DFT results

Crystal & Symmetry & System & Method & Remark & Result \\
\hline
a-Ga2O3 & - & O atom (bonded to 3 Ga; 3.45 Å from the defect) at interstitial H (charge -1; as a hydroxyl; nearest metals Ga at 2.4 Å, Ga at 2.5 Å, Ga at 2.5 Å, Ga at 2.6 Å and Ga at 2.7 Å) & LAK on r2SCAN geometries & such values missed their lab check; a learned potential made the glass; metals trap two of the electrons, and in HSE06 such forms are almost never as stable as charge +1; includes a lasting rearrangement of the glass & ¹⁷O quadrupolar coupling constant C_Q -3.70 MHz \\
amorphous In-Zn oxide (In:Zn = 2:1) & - & O atom (bonded to 1 In and 2 Zn; 3.51 Å from the defect) at an O vacancy (charge 0; the missing O was bonded to 2 In and 2 Zn; nearest metals In at 1.7 Å, Zn at 2.2 Å, In at 2.4 Å, Zn at 2.6 Å and Zn at 3.3 Å) & HSE06 on r2SCAN geometries & such values missed their lab check; a learned potential made the glass & ¹⁷O quadrupolar coupling constant C_Q 5.25 MHz \\
V–Os pair (neutral atoms, isolated) & - & most stable electronic state found, E = 0 for the dissociated atoms & scalar-relativistic PBE0 & not checked against measurements & interaction energy at a separation of 0.7 Å 674.3 eV; interaction energy at a separation of 0.8 Å 378.6 eV; interaction energy at a separation of 0.9 Å 217.0 eV \\
hydroxylated wurtzite ZnO(0001) (5.6 bridging OH/nm²) & - & inhibitor layer of butanethiol (bound by BuSH + OH* → C4H9S* + H2O), slab cell with a surface area of 1.44 nm² & rev-vdW-DF2//r2SCAN+rVV10 & r2SCAN+rVV10 missed its lab check on layers' densities and losses & coverage-dependent reaction energy per added molecule (0 to 0.7 molecules per nm²) -0.66 eV; coverage-dependent reaction energy per added molecule (0.7 to 1.4 molecules per nm²) -0.70 eV; coverage-dependent reaction energy per added molecule (1.4 to 2.1 molecules per nm²) -0.88 eV; coverage-dependent reaction energy per added molecule (2.1 to 2.8 molecules per nm²) -0.87 eV; coverage-dependent reaction energy per added molecule (2.8 to 3.5 molecules per nm²) -0.61 eV; coverage-dependent reaction energy per added molecule (3.5 to 4.2 molecules per nm²) -1.06 eV \\
Mo & Im-3m & Cl_i migration & RPBE on rescaled r2SCAN geometries & not checked against measurements & activation barrier for 3D migration neglecting zero-point vibrational energy 0.13 eV; migration energy Em for three-dimensional diffusion including r2SCAN ZPE 0.11 eV \\
zinc-blende BN & - & H at an interstitial site, charge 0, spin 1/2, about C3v symmetry, nucleus: H with 1 N at 1.05 Å and 1 B at 1.31 Å, part of the defect, 1.31 Å from the atom with the most spin & PBEsol on HSE06 geometries & - & A_iso(¹H) 34.7 MHz; electron–nuclear dipolar coupling A_dip of ¹H (A∥ = A_iso + 2A_dip) 45.5 MHz; net spin within the atom's Voronoi cell 0.133 electrons \\
amorphous HfO2 with 6.7 OH per nm² & - & reaction O-H* + Hf(MeCp)2Me(OMe) → O-Hf(MeCp)2Me* + MeOH (Hf(MeCp)2Me(OMe) = methoxo(methyl)bis(methylcyclopentadienyl)hafnium) at a full inhibitor layer of acetylacetone (enol) (bound by Hacac + OH* → C5H7O2* + H2O; 3.3 per nm²), less one molecule per cell,, 1.19 nm² cell & r2SCAN+rVV10 & a spectator ligand has slipped on or left its metal; one patch of a glass that a learned potential made & Bader charge of the reacting H atom at the transition state 0.62 e; Bader charge of the reacting Hf atom at the transition state 2.32 e \\
reaction TaCp(CO)4(g) + 5/3 [AlH(CH3)2]3(g) → Al3Ta(s) + 2 Al(CH3)3(g) + CpH(g) + 4 CO(g) + 4 CH4(g) & - & - & optB88-vdW//rev-vdW-DF2 & this method missed its lab check, putting depositions too far uphill & reaction energy without zero-point or thermal corrections 2.79 eV; ΔG_rxn (200 °C, each gas at 1 bar) -2.45 eV; ΔG_rxn (300 °C, each gas at 1 bar) -3.52 eV; ΔG_rxn (400 °C, each gas at 1 bar) -4.56 eV \\
bixbyite In2O3 & Ia-3 & Mo on In's site, on the In site with 6 O neighbours at a mean 2.19 Å, net spin 0 μB at charge +3 and 1 μB at charge +2 & HISS + one-dimensional multiphonon theory with HSE06 coupling & other routes probably dominate; such values missed their lab check badly, and real capture can be far faster & electron capture cross section by direct multiphonon emission at room temperature for the defect in charge state +3 2.4e-16 cm² \\
H-terminated Si(111) (initially one H per surface Si) with 2.6 H atoms per nm² replaced by Br & - & recoil ejection of Br from the surface, bromine at the very top of the slab, attached through 1 Br–Si bond, recoiling perpendicularly outward, 0 K, 1.15 nm² cell & r2SCAN+rVV10 on r2SCAN geometries & the same calculation in r2SCAN missed its lab check on differences between elements' cohesive energies & energy cost of removing a neutral bromine atom with all atomic positions fixed 3.81 eV \\
a-InGaZnO4 & - & O atom (of a hydroxyl; neighbours In at 2.13 Å (which has 5 O), In at 2.17 Å (6 O); H at 0.985 Å; 0.98 Å from the defect) at an O vacancy holding two H (charge 0; as one H on metal and a hydroxyl; the missing O was bonded to 3 In; nearest metals In at 2.0 Å, In at 2.1 Å, In at 2.3 Å, Zn at 3.0 Å and Zn at 3.2 Å) & r2SCAN & not checked against measurements; a learned potential made the glass; it may ionize in a larger cell; includes a lasting rearrangement of the glass; with the core hole its sign may differ & ΔEB(O 1s, initial state) with respect to the pristine-film O average 0.71 eV; initial-state O 1s core-level binding energy shift relative to the same atom in the defect-free structure 0.91 eV \\
third transition state in the aqueous cleavage of the Si-O bond of Si(OH)3-OPO(OH)2 (a cluster model of phosphosilicate glass) by HF with H3O⁺ & - & 3 further explicit waters, etchant at 1 mol/L, its parts already together, associative path; at this point: Si-O breaks & B3LYP-D4/C-PCM & - & r(Si–O_leaving) 2.284 Å; abs(ν_imag) 144 cm⁻¹ \\